La on Zr's site in monoclinic ZrO2 (space group P21/c) (charge 0, spin 1/2, about C1 symmetry, nucleus: Zr with 7 O at 2.03 to 2.47 Å, 2.05 Å from the atom with the most spin) was studied in r²SCAN on HSE06 geometries (remark: a lower, rearranged state exists), where its ⁹¹Zr nuclear quadrupole coupling constant (NQCC) equals 28.6 MHz and its net unpaired spin inside the atomic Voronoi polyhedron equals -0.014 electrons.